compound; space group; system; theory; remark; result; measured
SrRh2Zn; -; slab model of the (11-20) surface, ca. 11 Å thick, in the ordered crystal's own setting; HISS; -; calculated VBM–CBM gap 0.00 eV; -
Ti2NiB2; P4/mbm; point defect Pd_Ni, 1-in-8 replacement; HSE06; -; N(E) within ~0.4 eV of EF 0.373 states/eV per atom; -
HfNb4C3; P63/mmc; point defect Zr_Hf, 25% Zr-doped; HISS; -; N(E) within ~0.4 eV of EF 0.354 states/eV per atom; -
Mg2CdZnO4; I-42m; point defect Cu_Cd, 1-in-8 replacement; r2SCAN; doubtful: the run may have ended in a false, metastable or unconverged electronic or spin state; "calculated widest gap in the density of states around EF 0.946 eV; calculated energy of the lowest unoccupied state relative to the highest occupied state 0.000 eV"; -
SrCaHfBiO6; Cm; -; r2SCAN; doubtful: the cell and its end members may not have kept one structure; Ca2HfBiO6–Sr2HfBiO6 mixing energy (C2/m endmembers as reference) 3.960 meV per atom; -
NbSnS2Se2; P-3m1; vanadium at the Sn position, 1-in-4 replacement; rVV10; doubtful; "near-EF spin polarization 25.71 %; net spin magnetisation per cell 1.775 μ_B"; -
VInF3(010) surface; C2/m; slab thickness = 8.0 Å; HSE06; -; largest on-site spin moment 2.003 μ_B; -
Mg6Cd15Sb2Te19; Cm; short dopant–dopant distance; BEEF-vdW; doubtful: it includes the strain energy of another functional's geometry; E_int of the pair (< 0 for attraction) -0.329 eV; -
Ca2SnTe3; Immm; (100) surface, 8.9 Å film; LDA; doubtful: it includes the strain energy of another functional's geometry; surface formation energy 0.55 J/m²; -
LuPb2; I4/mmm; (001) surface, 11.0 Å film; r²SCAN+SOC; doubtful; N(E) within ~0.2 eV of EF 0.780 states/eV per atom; -
kesterite Cu2ZnSnSe4; I-4; B substituting for Sn, 1 in 4; r2SCAN; -; "a-axis lattice constant 5.606 Å; unit-cell parameter c 11.22 Å; ⟨dNN⟩ (dopant site, 4-fold coordination) 2.127 Å; per-atom volume change ΔV/V0 -4.619 %"; -
BeZn3SeTe3(010) surface; Cm; slab thickness = 6.2 Å; PBEsol; -; calculated lowest direct bandgap 1.974 eV; -
CoC4N2H4Cl2; Cmmm; 2D form, layer count 1; HISS; -; calculated VBM–CBM gap 3.19 eV; -
Ag2CdSiSSe3(010) surface; Cm; slab thickness = 4.1 Å; PBEsol; -; conduction band minimum below the vacuum level 3.51 eV; -
La4Al3FeC4N4; I-42m; -; PBEsol+DMFT; -; "largest persistent d-electron local moment in the paramagnet 1.223 μ_B; largest instantaneous d-shell moment m_inst 2.014 μ_B; QP mass enhancement 1.974"; -
Sr3Zn3Ga; P-1; -; PET-MAD-S 1.6 (machine-learned potential); -; ΔEf -0.31 eV/atom; -
ZrAg4(001) surface; Immm; slab thickness = 14.5 Å; SCAN+rVV10; -; N(E) within ~0.2 eV of EF 0.429 states/eV per atom; -
beta-UCdO4(010) surface; -; slab thickness = 10.6 Å; SOGGA; doubtful: it includes the strain energy of another functional's geometry; surface formation energy 0.31 J/m²; -
Si3CGe2; P3m1; point defect Sn_Ge (site 1 of 2), 1-in-8 replacement; r²SCAN+rVV10; doubtful: it includes the strain energy of another functional's geometry; ΔE_sub 1.23 eV; -
chalcopyrite copper indium disulfide; I-42d; point defect Nb_In, 1-in-8 replacement; AM05; -; "calculated widest gap in the density of states around EF 0.266 eV; calculated energy of the lowest unoccupied state relative to the highest occupied state 0.000 eV"; undoped CuInS2 (chalcopyrite, I-42d): band gap 1.5 eV (298 K)
Sc4MoAl3; I4/mmm; -; PBEsol; -; "Hill shear modulus 53.61 GPa; Young's modulus (Voigt–Reuss–Hill average) 135.0 GPa; second-order elastic constant C11 190.7 GPa; second-order elastic constant C12 14.96 GPa; second-order elastic constant C13 74.24 GPa; second-order elastic constant C33 132.6 GPa"; -
LuCuAl; P-62m; -; PBEsol; -; average volume per atom 17.5 Å3/atom; -
ZnSnBi2; I-42d; point defect Pb_Sn, 1-in-8 replacement; r²SCAN+rVV10; -; ΔE_sub 0.25 eV; -
La3Pd4Zn4; C2/m; Pt substituting for Pd (next to 3 La and 6 Zn), 1 in 12; BLYP; doubtful: it includes the strain energy of another functional's geometry; ΔE_sub -0.50 eV; -
V8Al3Ga; Immm; -; PBEsol; -; "N(E) within ~0.4 eV of EF 0.980 states/eV per atom; V2Ga–V2Al mixing energy (I4/mmm endmembers as reference) 1.245 meV per atom"; -
ZrCoPt2(100) surface; I4/mmm; slab thickness = 7.8 Å; HSE06; -; "N(E) within ~0.2 eV of EF 0.380 states/eV per atom; near-EF spin polarization -31.22 %; largest on-site spin moment 2.206 μ_B"; -
WMo2Ru3; P-6m2; (11-20) surface, 5.5 Å film; GAM; -; calculated VBM–CBM gap 0.00 eV; -
YTaN2O; Pmc21; -; PBEsol; -; bulk modulus B0 180 GPa; -
Cd2MgS3; Cc; -; r²SCANh; -; calculated VBM–CBM gap 2.88 eV; -
Li4TaNbV2S8; Imm2; -; PBEsol; doubtful: it relaxed to a cell whose proportions differ from the given one's by over 8%; average volume per atom 14.7 Å3/atom; -
TaNb2C2; R-3m; vanadium at the Nb position, 1-in-14 replacement; PBEsol; -; ΔE_sub 0.30 eV; -
Ir2Pt(0001) surface; P-3m1; slab thickness = 20.0 Å; r2SCAN; -; "average nearest-neighbor distance 2.702 Å; z_max − z_min of the slab's atomic positions 17.80 Å; min. internuclear distance 2.671 Å"; -